First-principles data

## α-cristobalite SiO2(101) surface with 4.9 single silanol groups per nm², band of the Hf-Cl stretch of Cl bonded to Hf (mixed with the torsion of OH bonded to Si; one mode per cell) at the reacting site after the step O-HfCl3* + O → O-HfOCl2* + Cl (earlier: HfCl4 binds at O-H and loses Cl as HCl), computational cell 1.6 nm² in area
r2SCAN+rVV10 results
remark: the product may have lower forms; less sure, as it couples to atoms that were held
share of the named motion in the band: 71 %

## H-terminated Si(110) (apart from the reaction site), band of the rock of CH3 bonded to Si (mixed with the rock of CH3 bonded to Ga; 2 modes per cell) at the reacting site after the step Ga(CH3)3(g) → Ga(CH3)2* + CH3* (at two bonded surface atoms (bare Si and bare Si)), computational cell 1.3 nm² in area
r2SCAN+rVV10 results
remark: the product may have lower forms
share of the named motion in the band: 72 %